Within r2SCAN, a (011)-oriented surface of Ag3Sn in Imm2 (top layer Ag, then Ag and Sn) is found to have a work function φ of 4.39 eV. Within r2SCAN, a (110)-oriented surface of LiNiH3 in Pm-3m (top layer 2 H, then LiNiH) is found to have a work function φ of 4.77 eV. Within r2SCAN, a (0001)-oriented surface of NbFe6Ge6 in P6/mmm (top layer Ge, then 3 Fe) is found to have a work function φ of 5.15 eV. A (0001)-oriented surface of Zr6CO in R32 (top layer half a layer of O, then 3 Zr) was studied in r2SCAN, where its work function φ equals 4.14 eV. A (110)-oriented surface of CoNiAs4 in P2/m (top layer 2 As, then CoNi) was studied in r2SCAN, where its work function φ equals 5.11 eV. Within r2SCAN, a (11-26)-oriented surface of NiTi3S6 in R-3 (top layer 3 S, then NiTi3) is found to have a work function φ of 5.17 eV. Within r2SCAN, a (102)-oriented surface of Hf2AlGe3 in Amm2 (top layer Ge, then Al) is found to have a work function φ of 4.51 eV. A (101)-oriented surface of CrMnAl in I4mm (top layer Al, then Cr) was studied in r2SCAN, where its work function φ equals 4.28 eV. A (11-21)-oriented surface of ThCoGa in P-62m (top layer Ga, then Co) was studied in r2SCAN, where its work function φ equals 3.78 eV. The (111) surface of Fe3Ir in Fm-3m (ending in Fe over Fe and Ir) was studied in r2SCAN, where its work function φ equals 3.75 eV. A (111)-oriented surface of LaIrSi in P2_13 (top layer 3 Si, then Ir) was studied in r2SCAN, where its work function φ equals 4.52 eV. Within r2SCAN, a (001)-oriented surface of SrRuO3 (monostrontium ruthenate) in C222_1 (top layer half a layer of O, then SrO, O and Ru) is found to have a work function φ of 3.12 eV. Measurements on SrRuO3 (Pnma) find a work function of 5.3 eV (approximate value). Within r2SCAN, a (0001)-oriented surface of Ag3PdF8 in R-3m (top layer 3 F, then F) is found to have a work function φ of 6.92 eV. Within r2SCAN, a (0001)-oriented surface of Y3Mg3Ir2Pd in P-62m (top layer Y3Pd, then Mg3Ir2) is found to have a work function φ of 3.25 eV. Within r2SCAN, a (111)-oriented surface of YTi2O5 in Pmmn (top layer O, then O, O and TiO) is found to have a work function φ of 2.96 eV. Within r2SCAN, a (10-11)-oriented surface of BaCaZn2Ge2 in P-3m1 (top layer half a layer of Ca, then Zn) is found to have a work function φ of 2.93 eV. A (010)-oriented surface of La4Pd3Ga in Pmm2 (top layer La2Pd2, then La2PdGa) was studied in r2SCAN, where its work function φ equals 2.93 eV. The (001) surface of Hf6C5O in C2/m (ending in half a plane of C2O over 3 Hf) was studied in r2SCAN, where its work function φ equals 5.17 eV. Within r2SCAN, a (100)-oriented surface of VIrSi in Pnma (top layer V, then Ir) is found to have a work function φ of 3.90 eV. Within r2SCAN, the (110) surface of NaAu2 in Fd-3m (ending in NaAu over Au) is found to have a work function φ of 3.20 eV. A (101)-oriented surface of Eu4As2O in I4/mmm (top layer EuO, then Eu) was studied in r2SCAN+rVV10, where its work function φ equals 2.09 eV. Within r2SCAN+rVV10, a (10-1)-oriented surface of Y6Se5 in C2/m (top layer Y6Se5, then Y6Se5) is found to have a work function φ of 2.83 eV. A (10-10)-oriented surface of ScCuSi in P-62m (top layer ScCuSi, then Cu) was studied in r2SCAN, where its work function φ equals 3.65 eV. Within r2SCAN, the (100) surface of WAl12 in Im-3 (ending in 4 Al over WAl4) is found to have a work function φ of 4.11 eV. A (100)-oriented surface of MoCoB in Pnma (top layer Co, then B) was studied in r2SCAN, where its work function φ equals 4.45 eV. Within r2SCAN, the (010) surface of Ti2NbSi6 in C222 (ending in Nb over 2 Si) is found to have a work function φ of 3.45 eV. Within r2SCAN, a (101)-oriented surface of LaRhPd in Imma (top layer Pd, then La) is found to have a work function φ of 3.04 eV. Within r2SCAN, a (100)-oriented surface of CoPd3Cu2 in P4/mmm (top layer 3 Pd, then CoCu2) is found to have a work function φ of 4.44 eV. A (0001)-oriented surface of SrPdAu4 in P-6m2 (top layer 3 Au, then SrPdAu) was studied in r2SCAN, where its work function φ equals 4.75 eV. Within r2SCAN, the (001) surface of VAuGa in P4/nmm (ending in Au over Ga) is found to have a work function φ of 4.45 eV. Within r2SCAN, a (0001)-oriented surface of MgIr2 in P6_3/mmc (top layer Mg, then 3 Ir) is found to have a work function φ of 3.34 eV. A (11-20)-oriented surface of Ta7Nb2 in P-3m1 (top layer Ta7Nb2, then Ta7Nb2) was studied in r2SCAN, where its work function φ equals 4.78 eV.